First-principles data

formula; space group; observed; method; computed smallest direct gap [eV]; crystal density [g cm⁻³]; signed distance to the hull of all other phases (positive above) [meV/atom]
calcium zirconate; R3c; CaZrO3 (perovskite type, Pnma): density = 4.621 g/cm³ (X-ray cell volume); DFT-HSE06; 6.20; 4.52; 9